Computed values

crystal & symmetry & case & method & remark & result \\
\hline
BaPdN & P4$_{2}$/mmc, #131 & - & HSE06 & doubtful: it includes the strain energy of another functional's geometry & E$_{form}$ -0.41 eV atom⁻¹ \\
HfZrCN & P-6m2 & - & r2SCAN & - & calculated density 9.952 g/cm3; average nearest-neighbour interatomic distance 2.281 Å; unit-cell edge length a 3.213 Å; unit-cell edge length c 11.04 Å; mean bond length between the Zr site and its 6 nearest neighbours 2.318 Å \\
Bi$_{2}$Se$_{2}$Te & I4/mmm, #139 & - & r2SCAN & - & lowest zone-center optical phonon frequency (negative if imaginary) -67.71 1/cm \\
Fe$_{3}$Ga & Immm, #71 & - & PBEsol & without LO-TO splitting & top zone-centre optical mode 301 1/cm \\
B20 RuGe & - & -1% [111] uniaxial strain & PBEsol & - & strain-induced change in total energy 1.371 meV per atom; σ$_{uniaxial}$ (tensile > 0) -3.105 GPa \\
HfZr$_{2}$Ag & P4/mmm, #123 & - & PET-OMat-S (machine-learned potential) & - & lowest zone-center optical phonon frequency (negative if imaginary) 83.05 1/cm \\
KC & Immm, #71 & - & HSE06 & - & theoretical band gap E$_{g}$ 4.55 eV \\
Ag2SeI4 & I4/m & - & MACE-MPA-0 (machine-learned potential) & - & G$_{H}$ 5.12 GPa; E$_{VRH}$ 11.66 GPa; C11 12.94 GPa; C12 -3.71 GPa; C13 4.37 GPa; C33 19.56 GPa \\